cubic ruthenium aluminide in No. 221, Sn_Ru, rich conditions defined by equilibrium with the elemental solids or by vacancy formation energies falling to zero, other intermetallic or compound phases disregarded by RPBE on r2SCAN geometries (remark: not checked against measurements; may not be converged with the cell's size) → solution energy (Ru-rich, Sn from bulk Sn) 1.24 eV, solution energy (Al-rich, Sn from bulk Sn) -0.02 eV
non-crystalline silicon oxycarbide containing 9 atom % C but no H (simulation cell Si42C10O64), one H2 molecule, most favorable site in one cell, center to nearest glass atom 2.94 Å before insertion, shortest contact after insertion 2.59 Å for H–O by rev-vdW-DF2 on r2SCAN+rVV10 geometries (remark: not checked against measurements; the glass is a bond-switching model) → solution energy (from the free gas, negative if bound) -0.14 eV
RhAl in Pm-3m, C trapped at a vacancy of Al, C next to 1 Al and 4 Rh, including the vacancy's formation, C taken from diamond, removed Al referred to the pure element by r2SCAN+rVV10 on rescaled r2SCAN geometries (remark: not checked against measurements) → solution energy (without zero-point energy) 6.08 eV
an extra Mo atom in amorphous Al2O3, charge 0, mean over cells' lowest sites by PBEsol on r2SCAN geometries (remark: not checked against measurements; a learned potential made the glass) → solution energy (against bulk Mo) 5.12 eV, solution energy (against a free Mo atom) -2.00 eV
cubic niobium(IV) carbide in No. 225, Mo_Nb by RPBE on r2SCAN geometries (remark: not checked against measurements; the ideal crystal is unstable in this method) → solution energy (against bulk Mo and bulk Nb) 1.46 eV
hydrogenated amorphous silicon nitride (a-SiN:H, 20 at.% H, Si44N62H26 supercell), one triplet O2 molecule, most favorable site in one cell, center to nearest glass atom 2.55 Å before insertion, shortest contact after insertion 2.61 Å for O–H by r2SCAN+rVV10 (remark: not checked against measurements; the glass is a bond-switching model; the search can miss sites where the gas takes an electron or reacts) → solution energy (from the free gas, negative if bound) -0.34 eV, zero-point correction to the solution energy 0.01 eV
tetragonal molybdenum disilicide in No. 139, Ru_i by PBEsol on r2SCAN geometries (remark: not checked against measurements; may not be converged with the cell's size) → solution energy (against bulk Ru) 5.45 eV
borophosphosilicate glass with three B and two P to 14 Si (modelled as Si28B6P4O75), one Cl2 molecule, at one cell's lowest site, centred 2.73 Å from the nearest atom of the undisturbed glass, closest contact Cl to O 2.93 Å by PBE0-D3(BJ) on r2SCAN+rVV10 geometries (remark: not checked against measurements; the glass is a bond-switching model) → solution energy (from the free gas, negative if bound) -0.37 eV
an extra Mg atom in amorphous sp²-bonded BN, charge 0, mean over cells' lowest sites by r2SCAN+rVV10 on r2SCAN geometries (remark: not checked against measurements; the glass is a bond-switching model; the glass settled further in some cells) → solution energy (against bulk Mg) -1.83 eV, solution energy (against a free Mg atom) -3.65 eV
Ru interstitial in a-GeSe2, +2 charge state, Fermi level at the middle of the gap, averaged over supercells using the most stable site in each by r2SCAN (remark: not checked against measurements; a learned potential made the glass; the guest binds to a flaw of the glass in some cells) → solution energy (against bulk Ru) 0.86 eV, solution energy (against a free Ru atom) -5.41 eV
trigonal diniobium nitride in No. 162, Ru_Nb by PBEsol on r2SCAN geometries (remark: not checked against measurements) → solution energy (against bulk Ru and bulk Nb) 2.14 eV
tetragonal copper dialuminide in No. 140, Ir_Al, rich conditions defined by equilibrium with the elemental solids or by vacancy formation energies falling to zero, other intermetallic or compound phases disregarded by optB86b-vdW on r2SCAN geometries (remark: not checked against measurements) → solution energy (Cu-rich, Ir from bulk Ir) -0.42 eV, solution energy (Al-rich, Ir from bulk Ir) -0.18 eV
cubic palladium in No. 225, vacancy-trapped nitrogen, N coordination: 5 Pd, incl. E_f(vacancy), N source: NH3, H2 released by r2SCAN (remark: not checked against measurements; run without spin, though r2SCAN would give the crystal moments) → solution energy (without zero-point energy) 3.14 eV, solution energy (with zero-point energy) 2.71 eV
Mg interstitial in a-Al2O3, net charge 0, mean of per-cell minimum-energy sites by PBEsol on r2SCAN geometries (remark: not checked against measurements; a learned potential made the glass; charge or spin leaves the guest in some cells) → solution energy (against bulk Mg) 0.35 eV, solution energy (against a free Mg atom) -1.36 eV
WN in Pm-3m, F trapped at a vacancy of W, F next to 3 W, host N displaced off the lattice sites, including the vacancy's formation, F taken from F2 gas, removed W referred to the pure element by PBEsol on rescaled r2SCAN geometries (remark: not checked against measurements) → solution energy (without zero-point energy) 0.34 eV, solution energy (with zero-point energy from r2SCAN) 0.37 eV
cubic cobalt monosilicide in No. 198, oxygen trapped by the cobalt vacancy, 2 Si and 1 Co around O, counting Co vacancy formation relative to pure Co, O supplied by H2O with loss of H2 by r2SCAN (remark: not checked against measurements) → solution energy (without zero-point energy) 3.26 eV, solution energy (with zero-point energy) 3.05 eV